Relaxed structures from a DFT study of HfH(cyclo[CCHCHCHCH])(NH) adsorbed on Hf/N-terminated HfN(100)

They can include metastable forms and reference structures, such as a clean host or a free molecule. Learned potentials proposed many of the starting structures, and made any amorphous part.

A slab (C5H6Hf41N41), relaxed in rev-vdW-DF2 with the first 40 atoms held:
93
Lattice="10.1277 0 0 0 10.1277 0 0 0 25" pbc="T T F"
N 0.01 0 6
Hf 5.074 0 6
N 3.048 1.013 6
Hf 8.112 1.013 6
Hf 1.023 2.026 6
N 6.087 2.026 6
Hf 4.061 3.038 6
N 9.125 3.038 6
N 2.035 4.051 6
Hf 7.099 4.051 6
Hf 0.01 5.064 6
N 5.074 5.064 6
Hf 3.048 6.077 6
N 8.112 6.077 6
N 1.023 7.089 6
Hf 6.087 7.089 6
N 4.061 8.102 6
Hf 9.125 8.102 6
Hf 2.035 9.115 6
N 7.099 9.115 6
Hf 0.01 0 8.265
N 5.074 0 8.265
Hf 3.048 1.013 8.265
N 8.112 1.013 8.265
N 1.023 2.026 8.265
Hf 6.087 2.026 8.265
N 4.061 3.038 8.265
Hf 9.125 3.038 8.265
Hf 2.035 4.051 8.265
N 7.099 4.051 8.265
N 0.01 5.064 8.265
Hf 5.074 5.064 8.265
N 3.048 6.077 8.265
Hf 8.112 6.077 8.265
Hf 1.023 7.089 8.265
N 6.087 7.089 8.265
Hf 4.061 8.102 8.265
N 9.125 8.102 8.265
N 2.035 9.115 8.265
Hf 7.099 9.115 8.265
Hf 5.069 0.008 10.521
Hf 8.148 1.017 10.532
Hf 4.032 3.039 10.521
N 9.126 3.035 10.543
Hf 7.114 4.037 10.52
Hf 0.025 5.028 10.525
Hf 3.033 6.056 10.523
Hf 6.087 7.09 10.508
Hf 9.137 8.122 10.521
Hf 2.014 9.141 10.514
N 0.015 0.006 10.568
N 3.043 1.018 10.579
Hf 1.016 2.028 10.641
N 6.086 2.025 10.565
N 2.036 4.048 10.576
N 5.077 5.061 10.554
N 8.121 6.076 10.556
N 1.021 7.089 10.562
N 4.051 8.101 10.553
N 7.101 9.118 10.557
Hf 6.084 2.022 12.701
Hf 5.095 5.068 12.697
Hf 8.105 6.093 12.694
Hf 1.021 7.089 12.704
Hf 4.07 8.084 12.691
Hf 7.08 9.108 12.703
Hf 3.093 0.98 12.767
N 8.096 0.99 12.822
N 4.093 3.042 12.781
Hf 9.063 3.062 12.8
N 7.084 4.056 12.837
N -0.001 5.09 12.772
N 3.065 6.104 12.842
N 6.087 7.087 12.845
N 9.107 8.074 12.82
N 2.054 9.099 12.761
N 1.018 2.039 12.894
Hf 2.093 4.126 12.931
Hf 10.105 10.042 12.913
N 5.077 10.124 12.858
H 9.281 2.924 14.821
Hf 0.95 2.24 15.054
N 2.009 3.919 15.081
H 2.674 9.753 15.182
C 0.422 10.02 15.18
C 1.791 0.073 15.647
H 2.513 4.588 15.665
C 9.755 0.482 16.218
H 8.669 0.577 16.192
C 1.802 0.771 16.898
C 0.452 1.025 17.247
H 2.678 1.031 17.49
H 0.113 1.544 18.142

A slab (C5H6Hf41N41), relaxed in rev-vdW-DF2 with the first 40 atoms held:
93
Lattice="10.1277 0 0 0 10.1277 0 0 0 25" pbc="T T F"
N 0.01 0 6
Hf 5.074 0 6
N 3.048 1.013 6
Hf 8.112 1.013 6
Hf 1.023 2.026 6
N 6.087 2.026 6
Hf 4.061 3.038 6
N 9.125 3.038 6
N 2.035 4.051 6
Hf 7.099 4.051 6
Hf 0.01 5.064 6
N 5.074 5.064 6
Hf 3.048 6.077 6
N 8.112 6.077 6
N 1.023 7.089 6
Hf 6.087 7.089 6
N 4.061 8.102 6
Hf 9.125 8.102 6
Hf 2.035 9.115 6
N 7.099 9.115 6
Hf 0.01 0 8.265
N 5.074 0 8.265
Hf 3.048 1.013 8.265
N 8.112 1.013 8.265
N 1.023 2.026 8.265
Hf 6.087 2.026 8.265
N 4.061 3.038 8.265
Hf 9.125 3.038 8.265
Hf 2.035 4.051 8.265
N 7.099 4.051 8.265
N 0.01 5.064 8.265
Hf 5.074 5.064 8.265
N 3.048 6.077 8.265
Hf 8.112 6.077 8.265
Hf 1.023 7.089 8.265
N 6.087 7.089 8.265
Hf 4.061 8.102 8.265
N 9.125 8.102 8.265
N 2.035 9.115 8.265
Hf 7.099 9.115 8.265
Hf 8.124 1.001 10.526
Hf 1.031 1.985 10.52
Hf 4.047 3.016 10.519
Hf 7.099 4.055 10.513
Hf 0.014 5.071 10.524
Hf 3.053 6.112 10.508
Hf 6.067 7.108 10.52
Hf 9.145 8.116 10.527
Hf 5.039 10.111 10.528
N 3.051 1.017 10.562
N 6.087 2.02 10.562
N 9.129 3.034 10.557
N 2.036 4.053 10.553
N 5.067 5.061 10.562
N 8.108 6.086 10.557
N 1.028 7.1 10.573
N 4.059 8.105 10.573
Hf 2.053 9.128 10.647
N 7.093 9.116 10.566
N 0.015 10.121 10.552
Hf 6.103 2.034 12.7
Hf 9.119 3.057 12.7
Hf 2.031 4.047 12.685
Hf 5.077 5.049 12.702
N 3.045 6.05 12.738
Hf 8.102 6.073 12.699
Hf 7.099 9.114 12.705
Hf 10.068 0.013 12.817
N 8.089 1.025 12.841
N 1 2.051 12.762
N 4.074 3.069 12.823
N 7.096 4.054 12.849
Hf 1.001 7.038 12.762
N 6.109 7.08 12.825
N 9.102 8.082 12.812
N 5.101 10.125 12.803
Hf 3.082 1.087 12.913
N 0.008 5.051 12.855
Hf 4.101 8.044 12.928
N 2.025 9.132 12.903
H 0.092 9.897 14.862
N 2.934 0.977 15.041
H 1.858 6.167 14.966
Hf 1.995 9.36 15.053
C 3.592 7.64 15.167
C 2.316 7.008 15.507
H 3.565 1.486 15.664
C 3.876 8.451 16.324
H 4.744 9.103 16.422
C 1.844 7.48 16.768
H 0.93 7.174 17.275
C 2.824 8.37 17.277
H 2.769 8.896 18.229

A slab (C5H6Hf41N41), relaxed in rev-vdW-DF2 with the first 40 atoms held:
93
Lattice="10.1277 0 0 0 10.1277 0 0 0 25" pbc="T T F"
N 0.01 0 6
Hf 5.074 0 6
N 3.048 1.013 6
Hf 8.112 1.013 6
Hf 1.023 2.026 6
N 6.087 2.026 6
Hf 4.061 3.038 6
N 9.125 3.038 6
N 2.035 4.051 6
Hf 7.099 4.051 6
Hf 0.01 5.064 6
N 5.074 5.064 6
Hf 3.048 6.077 6
N 8.112 6.077 6
N 1.023 7.089 6
Hf 6.087 7.089 6
N 4.061 8.102 6
Hf 9.125 8.102 6
Hf 2.035 9.115 6
N 7.099 9.115 6
Hf 0.01 0 8.265
N 5.074 0 8.265
Hf 3.048 1.013 8.265
N 8.112 1.013 8.265
N 1.023 2.026 8.265
Hf 6.087 2.026 8.265
N 4.061 3.038 8.265
Hf 9.125 3.038 8.265
Hf 2.035 4.051 8.265
N 7.099 4.051 8.265
N 0.01 5.064 8.265
Hf 5.074 5.064 8.265
N 3.048 6.077 8.265
Hf 8.112 6.077 8.265
Hf 1.023 7.089 8.265
N 6.087 7.089 8.265
Hf 4.061 8.102 8.265
N 9.125 8.102 8.265
N 2.035 9.115 8.265
Hf 7.099 9.115 8.265
Hf 5.108 0.016 10.528
Hf 1.002 2.011 10.527
Hf 4.081 3.02 10.52
Hf 7.094 4.015 10.508
Hf 0.005 5.057 10.524
Hf 3.049 6.073 10.513
Hf 6.101 7.112 10.519
Hf 9.117 8.143 10.52
Hf 2.023 9.126 10.526
N 0.005 0.006 10.552
N 3.055 1.011 10.566
Hf 8.095 1 10.647
N 6.088 2.023 10.572
N 9.12 3.027 10.573
N 2.04 4.041 10.557
N 5.081 5.067 10.562
N 8.112 6.074 10.553
N 1.018 7.094 10.557
N 4.061 8.108 10.562
N 7.096 9.111 10.561
Hf 3.048 1.014 12.705
Hf 2.046 4.055 12.699
N 7.103 4.078 12.739
Hf 5.07 5.079 12.702
Hf 8.117 6.08 12.685
Hf 1.028 7.07 12.7
Hf 4.044 8.094 12.7
N 5.046 0.003 12.803
N 1.046 2.046 12.812
N 4.038 3.048 12.825
Hf 9.147 3.089 12.761
N 3.052 6.074 12.849
N 6.074 7.059 12.823
N 9.148 8.077 12.762
N 2.059 9.103 12.841
Hf 0.079 10.114 12.817
N 8.122 0.997 12.902
Hf 6.047 2.083 12.928
N 0.012 5.076 12.855
Hf 7.065 9.04 12.912
H 10.055 0.228 14.863
H 8.284 3.959 14.971
N 7.213 9.152 15.041
Hf 8.152 0.769 15.053
C 6.551 2.485 15.168
C 7.825 3.119 15.511
H 6.58 8.645 15.663
C 6.267 1.671 16.323
H 5.401 1.017 16.418
C 8.297 2.645 16.772
C 7.317 1.752 17.277
H 9.21 2.951 17.28
H 7.372 1.224 18.229
